r²SCAN run on amorphous mixed oxide of indium, gallium and zinc in the atomic proportions 2:3:1, O atom (bonded to 1 In and 2 Ga; 3.92 Å from the defect) at interstitial H (charge +1; as a hydroxyl; nearest metals Ga at 2.4 Å, Ga at 2.5 Å, Ga at 2.8 Å, Ga at 2.8 Å and In at 3.2 Å) (remark: not checked against measurements; a learned potential made the glass; without the cell's charged background, about 0.2 eV higher per unit of positive charge; with the core hole its sign may differ) finished: ΔEB(O 1s, initial state) with respect to the pristine-film O average = 0.06 eV, initial-state O 1s core-level binding energy shift relative to the same atom in the defect-free structure = 0.03 eV
r²SCAN run on amorphous In-Ga-Zn oxide (In:Ga:Zn = 2:1:1), O atom (bonded to 2 In and 2 Zn; 2.44 Å from the defect) at interstitial H (charge -1; as a hydroxyl; nearest metals In at 2.5 Å, Zn at 2.6 Å, Ga at 2.6 Å, In at 2.6 Å and In at 3.0 Å) (remark: not checked against measurements; a learned potential made the glass; it may ionize in a larger cell; metals trap two of the electrons, and in HSE06 such forms are almost never as stable as charge +1; includes a lasting rearrangement of the glass; without the cell's charged background, about 0.2 eV higher per unit of positive charge; with the core hole its sign may differ) finished: ΔEB(O 1s, initial state) with respect to the pristine-film O average = -0.13 eV, initial-state O 1s core-level binding energy shift relative to the same atom in the defect-free structure = -0.18 eV
r²SCAN run on amorphous mixed oxide of indium, gallium and zinc in the atomic proportions 5:1:3, O atom (bonded to 1 Ga and 2 Zn; 2.49 Å from the defect) at interstitial H (charge +1; as a hydroxyl; nearest metals Zn at 2.4 Å, In at 2.7 Å, Ga at 2.8 Å, In at 2.8 Å and Zn at 3.0 Å) (remark: not checked against measurements; a learned potential made the glass; without the cell's charged background, about 0.2 eV higher per unit of positive charge; with the core hole its sign may differ) finished: ΔEB(O 1s, initial state) with respect to the pristine-film O average = 0.84 eV, initial-state O 1s core-level binding energy shift relative to the same atom in the defect-free structure = 0.16 eV
r²SCAN run on melt-quenched amorphous InGaZnO₄ (quench rate 3 K/ps), O atom (bonded to 1 In, 1 Ga and 1 Zn; to 1 In, 1 Ga and 2 Zn without the defect; 3.39 Å from the defect) at an O vacancy (charge 0; the missing O was bonded to 1 In, 1 Ga and 2 Zn; nearest metals Zn at 1.7 Å, Ga at 1.8 Å, Zn at 2.3 Å, In at 2.4 Å and Zn at 2.9 Å) (remark: not checked against measurements; a learned potential made the glass; with the core hole its sign may differ) finished: ΔEB(O 1s, initial state) with respect to the pristine-film O average = -0.15 eV, initial-state O 1s core-level binding energy shift relative to the same atom in the defect-free structure = -0.51 eV
r²SCAN run on amorphous Ga2O3, O atom (bonded to 3 Ga; to 4 Ga without the defect; 3.35 Å from the defect) at interstitial H (charge +1; as a hydroxyl; nearest metals Ga at 2.5 Å, Ga at 2.6 Å, Ga at 2.6 Å, Ga at 3.2 Å and Ga at 3.3 Å) (remark: not checked against measurements; a learned potential made the glass; without the cell's charged background, about 0.2 eV higher per unit of positive charge; with the core hole its sign may differ) finished: ΔEB(O 1s, initial state) with respect to the pristine-film O average = -0.16 eV, initial-state O 1s core-level binding energy shift relative to the same atom in the defect-free structure = -0.11 eV
r²SCAN run on amorphous mixed oxide of indium, gallium and zinc in the atomic proportions 1:1:2, O atom (bonded to 1 In, 1 Ga and 1 Zn; to 1 In, 1 Ga and 2 Zn without the defect; 1.51 Å from the defect) at interstitial H (charge -1; as a hydroxyl; nearest metals Ga at 2.3 Å, Zn at 2.4 Å, Zn at 2.5 Å, Ga at 2.6 Å and In at 2.8 Å) (remark: not checked against measurements; a learned potential made the glass; metals trap two of the electrons, and in HSE06 such forms are almost never as stable as charge +1; includes a lasting rearrangement of the glass; without the cell's charged background, about 0.2 eV higher per unit of positive charge; with the core hole its sign may differ) finished: ΔEB(O 1s, initial state) with respect to the pristine-film O average = -0.07 eV, initial-state O 1s core-level binding energy shift relative to the same atom in the defect-free structure = -0.34 eV
r²SCAN run on amorphous mixed oxide of indium, gallium and zinc in the atomic proportions 4:1:1, O atom (bonded to 2 In and 2 Ga; 3.29 Å from the defect) at interstitial H (charge -1; as H on metal; nearest metals In at 1.8 Å, In at 2.1 Å, Zn at 2.2 Å, Zn at 2.8 Å and Ga at 3.0 Å) (remark: not checked against measurements; a learned potential made the glass; the structure isn't a minimum in HSE06; usually not the lowest form at this charge; without the cell's charged background, about 0.2 eV higher per unit of positive charge; with the core hole its sign may differ) finished: ΔEB(O 1s, initial state) with respect to the pristine-film O average = 0.48 eV, initial-state O 1s core-level binding energy shift relative to the same atom in the defect-free structure = 0.06 eV
r²SCAN run on amorphous In-Ga-Zn oxide (In:Ga:Zn = 3:1:2), O atom (bonded to 3 In and 1 Zn; 3.93 Å from the defect) at an O vacancy holding one H (charge +1; as H on metal; the missing O was bonded to 4 In; nearest metals In at 2.1 Å, In at 2.3 Å, In at 2.3 Å, In at 2.5 Å and Ga at 3.5 Å) (remark: not checked against measurements; a learned potential made the glass; without the cell's charged background, about 0.2 eV higher per unit of positive charge; with the core hole its sign may differ) finished: ΔEB(O 1s, initial state) with respect to the pristine-film O average = -0.18 eV, initial-state O 1s core-level binding energy shift relative to the same atom in the defect-free structure = -0.03 eV
r²SCAN run on amorphous Ga-Zn mixed oxide with a molar Ga-to-Zn ratio of 1:1, O atom (bonded to 1 Ga and 3 Zn; 3.92 Å from the defect) at interstitial H (charge -1; as H on metal; nearest metals Zn at 1.6 Å, Ga at 2.6 Å, Zn at 2.6 Å, Zn at 3.0 Å and Ga at 3.1 Å) (remark: not checked against measurements; a learned potential made the glass; usually not the lowest form at this charge; without the cell's charged background, about 0.2 eV higher per unit of positive charge; with the core hole its sign may differ) finished: ΔEB(O 1s, initial state) with respect to the pristine-film O average = -0.29 eV, initial-state O 1s core-level binding energy shift relative to the same atom in the defect-free structure = -0.05 eV
r²SCAN run on amorphous In-Zn mixed oxide with a molar In-to-Zn ratio of 1:3, O atom (neighbours Zn at 1.92 Å (which has 4 O), In at 2.23 Å (6 O), In at 2.24 Å (5 O), In at 2.38 Å (6 O)), defect-free quenched configuration #2 (remark: not checked against measurements; a learned potential made the glass) finished: ΔEB(O 1s, initial state) with respect to the pristine-film O average = 0.05 eV
r²SCAN run on amorphous mixed oxide of indium, gallium and zinc in the atomic proportions 3:1:1, O atom (bonded to 2 In and 2 Zn; to 2 In and 1 Zn without the defect; 3.56 Å from the defect) at an O vacancy (charge 0; the missing O was bonded to 2 In and 1 Zn; nearest metals In at 1.7 Å, Zn at 1.8 Å, In at 1.9 Å, In at 3.3 Å and Zn at 3.3 Å) (remark: not checked against measurements; a learned potential made the glass; it may ionize in a larger cell; includes a lasting rearrangement of the glass; with the core hole its sign may differ) finished: ΔEB(O 1s, initial state) with respect to the pristine-film O average = 0.10 eV, initial-state O 1s core-level binding energy shift relative to the same atom in the defect-free structure = 0.28 eV
r²SCAN run on amorphous In-Ga mixed oxide with a molar In-to-Ga ratio of 2:1, O atom (bonded to 2 In and 2 Ga; 3.40 Å from the defect) at an O vacancy (charge 0; the missing O was bonded to 3 In and 1 Ga; nearest metals In at 1.7 Å, In at 2.0 Å, Ga at 2.2 Å, In at 2.7 Å and Ga at 3.3 Å) (remark: not checked against measurements; a learned potential made the glass; includes a lasting rearrangement of the glass; with the core hole its sign may differ) finished: ΔEB(O 1s, initial state) with respect to the pristine-film O average = 0.50 eV, initial-state O 1s core-level binding energy shift relative to the same atom in the defect-free structure = 0.29 eV
r²SCAN run on amorphous Ga-Zn mixed oxide with a molar Ga-to-Zn ratio of 1:2, O atom (bonded to 2 Ga and 2 Zn; to 2 Ga and 1 Zn without the defect; 3.15 Å from the defect) at an O vacancy (charge 0; the missing O was bonded to 2 Ga and 1 Zn; nearest metals Ga at 1.6 Å, Ga at 1.6 Å, Zn at 2.9 Å, Zn at 3.4 Å and Zn at 3.4 Å) (remark: not checked against measurements; a learned potential made the glass; includes a lasting rearrangement of the glass; with the core hole its sign may differ) finished: ΔEB(O 1s, initial state) with respect to the pristine-film O average = 0.26 eV, initial-state O 1s core-level binding energy shift relative to the same atom in the defect-free structure = 0.16 eV
r²SCAN run on amorphous mixed oxide of indium, gallium and zinc in the atomic proportions 5:1:6, O atom (bonded to 1 In and 3 Zn; 2.91 Å from the defect) at an O vacancy holding one H (charge -1; as H on metal; the missing O was bonded to 1 In and 3 Zn; nearest metals Zn at 1.6 Å, Zn at 1.8 Å, In at 2.0 Å, Zn at 2.2 Å and Zn at 3.1 Å) (remark: not checked against measurements; a learned potential made the glass; it may ionize in a larger cell; metals trap two of the electrons, and in HSE06 such forms are almost never as stable as charge +1; without the cell's charged background, about 0.2 eV higher per unit of positive charge; with the core hole its sign may differ) finished: ΔEB(O 1s, initial state) with respect to the pristine-film O average = 0.49 eV, initial-state O 1s core-level binding energy shift relative to the same atom in the defect-free structure = 0.18 eV
r²SCAN run on amorphous mixed oxide of indium, gallium and zinc in the atomic proportions 1:1:4, O atom (bonded to 1 Ga and 3 Zn; 3.29 Å from the defect) at an O vacancy (charge 0; the missing O was bonded to 1 In, 1 Ga and 1 Zn; nearest metals Ga at 1.4 Å, In at 1.8 Å, Zn at 2.5 Å, In at 3.5 Å and In at 3.5 Å) (remark: not checked against measurements; a learned potential made the glass; with the core hole its sign may differ) finished: ΔEB(O 1s, initial state) with respect to the pristine-film O average = 0.89 eV, initial-state O 1s core-level binding energy shift relative to the same atom in the defect-free structure = 0.05 eV
r²SCAN run on amorphous In-Zn mixed oxide with a molar In-to-Zn ratio of 1:2, O atom (bonded to 2 In and 2 Zn; 2.88 Å from the defect) at interstitial H (charge -1; as H on metal; nearest metals Zn at 1.6 Å, In at 2.0 Å, Zn at 2.3 Å, Zn at 2.8 Å and In at 3.3 Å) (remark: not checked against measurements; a learned potential made the glass; usually not the lowest form at this charge; without the cell's charged background, about 0.2 eV higher per unit of positive charge; with the core hole its sign may differ) finished: ΔEB(O 1s, initial state) with respect to the pristine-film O average = -0.25 eV, initial-state O 1s core-level binding energy shift relative to the same atom in the defect-free structure = 0.29 eV
r²SCAN run on amorphous In-Ga oxide (In:Ga = 3:1), O atom (bonded to 2 In and 1 Ga; 2.66 Å from the defect) at an O vacancy holding two H (charge +2; as one H on metal and a hydroxyl; the missing O was bonded to 2 In and 2 Ga; nearest metals Ga at 2.0 Å, In at 2.2 Å, Ga at 2.2 Å, In at 2.7 Å and Ga at 3.4 Å) (remark: not checked against measurements; a learned potential made the glass; without the cell's charged background, about 0.2 eV higher per unit of positive charge; with the core hole its sign may differ) finished: ΔEB(O 1s, initial state) with respect to the pristine-film O average = 0.06 eV, initial-state O 1s core-level binding energy shift relative to the same atom in the defect-free structure = 0.23 eV
r²SCAN run on amorphous In-Ga oxide (In:Ga = 1:5), O atom (bonded to 2 In and 2 Ga; 3.72 Å from the defect) at interstitial H (charge -1; as a hydroxyl; nearest metals Ga at 2.3 Å, Ga at 2.4 Å, In at 2.6 Å, Ga at 2.8 Å and Ga at 3.0 Å) (remark: not checked against measurements; a learned potential made the glass; metals trap two of the electrons, and in HSE06 such forms are almost never as stable as charge +1; without the cell's charged background, about 0.2 eV higher per unit of positive charge; with the core hole its sign may differ) finished: ΔEB(O 1s, initial state) with respect to the pristine-film O average = -0.15 eV, initial-state O 1s core-level binding energy shift relative to the same atom in the defect-free structure = -0.04 eV
r²SCAN run on amorphous In-Ga oxide (In:Ga = 1:1), O atom (bonded to 1 In and 2 Ga; 3.63 Å from the defect) at an O vacancy (charge 0; the missing O was bonded to 3 In and 1 Ga; nearest metals Ga at 1.8 Å, In at 1.8 Å, In at 2.2 Å, In at 2.5 Å and Ga at 3.3 Å) (remark: not checked against measurements; a learned potential made the glass; with the core hole its sign may differ) finished: ΔEB(O 1s, initial state) with respect to the pristine-film O average = 0.01 eV, initial-state O 1s core-level binding energy shift relative to the same atom in the defect-free structure = -0.19 eV
r²SCAN run on amorphous In-Zn mixed oxide with a molar In-to-Zn ratio of 1:5, O atom (bonded to 1 In and 3 Zn; 3.59 Å from the defect) at interstitial H (charge +1; as a hydroxyl; nearest metals Zn at 2.4 Å, In at 2.8 Å, Zn at 2.8 Å, Zn at 2.8 Å and In at 2.9 Å) (remark: not checked against measurements; a learned potential made the glass; includes a lasting rearrangement of the glass; without the cell's charged background, about 0.2 eV higher per unit of positive charge; with the core hole its sign may differ) finished: ΔEB(O 1s, initial state) with respect to the pristine-film O average = -0.39 eV, initial-state O 1s core-level binding energy shift relative to the same atom in the defect-free structure = -0.16 eV
r²SCAN run on amorphous mixed oxide of indium, gallium and zinc in the atomic proportions 2:1:2, O atom (bonded to 2 In, 1 Ga and 1 Zn; 2.90 Å from the defect) (the higher in shift of 2 such) at an O vacancy holding one H (charge +1; as H on metal; the missing O was bonded to 2 In and 2 Zn; nearest metals Zn at 1.8 Å, Zn at 1.9 Å, In at 2.2 Å, In at 2.6 Å and Ga at 3.4 Å) (remark: not checked against measurements; a learned potential made the glass; without the cell's charged background, about 0.2 eV higher per unit of positive charge; with the core hole its sign may differ) finished: ΔEB(O 1s, initial state) with respect to the pristine-film O average = 0.23 eV, initial-state O 1s core-level binding energy shift relative to the same atom in the defect-free structure = 0.17 eV
r²SCAN run on amorphous mixed oxide of indium, gallium and zinc in the atomic proportions 1:3:6, O atom (bonded to 1 In and 3 Zn; 3.52 Å from the defect) at interstitial H (charge +1; as a hydroxyl; nearest metals Ga at 2.4 Å, Zn at 2.4 Å, Ga at 2.6 Å, In at 2.9 Å and Ga at 3.1 Å) (remark: not checked against measurements; a learned potential made the glass; without the cell's charged background, about 0.2 eV higher per unit of positive charge; with the core hole its sign may differ) finished: ΔEB(O 1s, initial state) with respect to the pristine-film O average = -0.06 eV, initial-state O 1s core-level binding energy shift relative to the same atom in the defect-free structure = 0.32 eV
r²SCAN run on amorphous mixed oxide of indium, gallium and zinc in the atomic proportions 3:2:1, O atom (neighbours In at 2.04 Å (which has 5 O), In at 2.07 Å (4 O), In at 2.25 Å (4 O); 3.54 Å from the defect) at an O vacancy (charge 0; the missing O was bonded to 2 In and 1 Ga; nearest metals In at 1.8 Å, In at 2.3 Å, Ga at 2.6 Å, Ga at 3.0 Å and Ga at 3.3 Å) (remark: not checked against measurements; a learned potential made the glass; it may ionize in a larger cell; with the core hole its sign may differ) finished: ΔEB(O 1s, initial state) with respect to the pristine-film O average = -0.24 eV, initial-state O 1s core-level binding energy shift relative to the same atom in the defect-free structure = -0.36 eV
r²SCAN run on amorphous Ga-Zn mixed oxide with a molar Ga-to-Zn ratio of 2:1, O atom (bonded to 3 Ga; to 3 Ga and 1 Zn without the defect; 3.17 Å from the defect) at interstitial H (charge -1; as H on metal; nearest metals Zn at 1.7 Å, Zn at 1.8 Å, Zn at 1.9 Å, Ga at 3.1 Å and Ga at 3.5 Å) (remark: not checked against measurements; a learned potential made the glass; usually not the lowest form at this charge; includes a lasting rearrangement of the glass; without the cell's charged background, about 0.2 eV higher per unit of positive charge; with the core hole its sign may differ) finished: ΔEB(O 1s, initial state) with respect to the pristine-film O average = -0.28 eV, initial-state O 1s core-level binding energy shift relative to the same atom in the defect-free structure = -0.34 eV